{"compound": "Hf1 O6 Sb1 Y1", "space_group": "P312, no. 149", "method": "SevenNet-0+D3(BJ) (machine-learned potential)", "E_form [eV/atom]": -2.8}
{"compound": "Ag4 Br1 Cl3", "space_group": "I-42m, no. 121", "method": "GFN1-xTB (tight binding)", "elastic modulus C13 [GPa]": 38.08, "elastic modulus C33 [GPa]": 44.43, "elastic modulus C44 [GPa]": 7.75, "Poisson's ratio (Voigt–Reuss–Hill average)": 0.435}